First-principles data

1. amorphous Al₂O₃ surface at a coverage of 7.2 OH per nm², surface O atom (bonded to H and 2 Al; donating an H bond to O; 2.6 Å below the adsorbate-free surface's top heavy atom) beside intact adsorbed HfBr4, adsorbate coverage of 0.90 per nm²: r2SCAN on r2SCAN+rVV10 geometries (remark: one small patch, and a learned potential made the glass; the surface is metastable, as it has a lower form; a bond of the surface opens) initial-state Bader charge of O (no core hole) -1.54 e, final-state Bader charge of O, including the core-hole charge -0.92 e
2. α-quartz O₂Si, complex formed by a Zr substitutional on Si and a Si vacancy, charge 0, atom: O with 1 Si at 1.60 Å and 1 Zr at 2.07 Å, 1.7 Å from the defect: DFT-r2SCAN ground-state partial charge on oxygen from Bader analysis -1.48 e, Δq_Bader(O) relative to the pristine bulk 0.14 e
3. monoclinic ZrO2 [P21/c], interstitial F next to interstitial H, charge 0: DFT-r2SCAN Bader charge of one O atom 0.7 Å from the defect center -1.34 e, Bader charge of one Zr atom 1.9 Å from the defect center 2.69 e, Bader charge of one Zr atom 2.1 Å from the defect center 2.68 e, Bader charge of one O atom 2.3 Å from the defect center -1.35 e, Bader charge of one Zr atom 2.5 Å from the defect center 2.65 e, Bader charge of one O atom 2.9 Å from the defect center -1.36 e
4. monoclinic HfO₂, complex formed by a F substitutional on O and a Si substitutional on Hf, defect charge -1, O site with CN = 4, host d(O–Hf) = 2.14–2.25 Å: DFT-r2SCAN Bader charge of one O atom 2.2 Å from the defect center -1.45 e, mean Bader charge on 2 O atoms at 2.5 Å from the defect centre -1.30 e, Bader charge of one O atom 2.6 Å from the defect center -1.46 e, mean Bader charge on 2 Hf atoms at 2.9 Å from the defect centre 2.66 e, Bader charge of one O atom 3.0 Å from the defect center -1.45 e, Bader charge of one Hf atom 3.1 Å from the defect center 2.65 e
5. amorphous InGaZnO4 with 6.9 OH per nm², surface O atom (bonded to Zn and Ga, and to C of the adsorbate; 0.5 Å below the adsorbate-free surface's top heavy atom) beside intact adsorbed CO2, coverage 0.86 per nm²: r2SCAN on r2SCAN+rVV10 geometries (remark: one small patch, and a learned potential made the glass; the surface is metastable, as it has a lower form; at best metastable, as a reacted form is lower; a bond of the surface opens) initial-state Bader charge of O (no core hole) -1.24 e, final-state Bader charge of O, including the core-hole charge -0.74 e
6. HfZrO4 [Pc], Al on Zr's site next to a vacancy of O, polar orthorhombic phase, Hf and Zr in alternate (001) planes, charge +1, on the O site with 2 Zr at 2.04 to 2.16 Å and 1 Hf at 2.13 Å, atom: O with 1 Al at 1.90 Å, 1 Zr at 2.10 Å and 1 Hf at 2.19 Å, 1.9 Å from the defect: DFT-r2SCAN ground-state partial charge on oxygen from Bader analysis -1.44 e, Δq_Bader(O) relative to the pristine bulk -0.12 e
7. (111) face of TiN with a full O adlayer, one-third H-capped, occupying the positions of the missing next N layer, O atom (bonded to Ru) of intact adsorbed RuO4, adsorbate coverage of 1.08 per nm²: r2SCAN on r2SCAN+rVV10 geometries (remark: an idealized termination; partly dissociated, with a bond stretched by over 18%; a bond of the surface opens; a charge-transfer final state, so the main line may lie higher) final-state Bader charge of O, including the core-hole charge -0.51 e, adsorbate Bader electron gain in the core-hole state (overstates charge transfer) 0.95
8. hydroxylated wurtzite ZnO(0001), with 5.6 bridging OH per nm², surface O atom (bonded to Zn, and to Mo of the adsorbate; accepting an H bond from O; 0.6 Å above the adsorbate-free surface's top heavy atom) beside intact adsorbed MoO2Cl2, coverage 0.92 per nm²: r2SCAN on r2SCAN+rVV10 geometries (remark: the slab has an unscreened polarization field; partly dissociated, with a bond stretched by over 18%; a bond of the surface opens) initial-state Bader charge of O (no core hole) -1.02 e, final-state Bader charge of O, including the core-hole charge -0.68 e
9. H-terminated Si₀.₅Ge₀.₅(100)-(2×1) (one H per dimer atom), O atom (in C3H7O2; bonded to C, and to Si of the surface) of reacted EtCOOH (turned into C3H7O2 (with H from the slab, on Si)), adsorbate coverage of 0.82 per nm²: r2SCAN on r2SCAN+rVV10 geometries (remark: one random arrangement of the alloy; other products may be lower) initial-state Bader charge of O (no core hole) -1.40 e, final-state Bader charge of O, including the core-hole charge -0.82 e, adsorbate Bader electron gain in the core-hole state (overstates charge transfer) 0.21
10. alpha-quartz GeO₂ [P3₁21, #152], Mg substitutional on Ge, charge -2, atom: O with 1 Ge at 1.69 Å and 1 Mg at 1.93 Å, 1.9 Å from the defect: DFT-r2SCAN ground-state partial charge on oxygen from Bader analysis -1.31 e, Δq_Bader(O) relative to the pristine bulk -0.05 e
11. bare Cu₂O(111) surface, surface O atom (bonded to 3 Cu; level with the surface's top heavy atom; one of 4 alike): r2SCAN on r2SCAN+rVV10 geometries (remark: another termination may be more stable; the surface is metastable, as it has a lower form) initial-state Bader charge of O (no core hole) -1.03 e, final-state Bader charge of O, including the core-hole charge -0.69 e
12. Ir(111), with a quarter layer of O in fcc hollows (2×2), O atom (in C5MoO5; bonded to C and Mo; one of 2 alike) of reacted Mo(CO)6 (split into C5MoO5 (on Ir and O) and CO (on Ir)), coverage 0.98 per nm²: r2SCAN on r2SCAN+rVV10 geometries (remark: other products may be lower) initial-state Bader charge of O (no core hole) -1.15 e, final-state Bader charge of O, including the core-hole charge -0.73 e, adsorbate Bader electron gain in the core-hole state (overstates charge transfer) 0.95, peak-to-peak variation of the initial-state oxygen 1s shift among like atoms 0.26 eV
13. bare MgO(100) surface, surface O atom (bonded to 4 Mg, and to Hf of the adsorbate; 0.4 Å above the adsorbate-free surface's top heavy atom) beside intact adsorbed Hf(NMe2)4, adsorbate coverage of 0.71 per nm²: r2SCAN on r2SCAN+rVV10 geometries initial-state Bader charge of O (no core hole) -1.60 e, final-state Bader charge of O, including the core-hole charge -0.94 e
14. cubic O₃Y₂, complex formed by a F substitutional on O and an O vacancy, charge +1, atom: O with 4 Y at 2.22 to 2.32 Å, 2.9 Å from the defect: DFT-r2SCAN ground-state partial charge on oxygen from Bader analysis -1.47 e, Δq_Bader(O) relative to the pristine bulk 0.00 e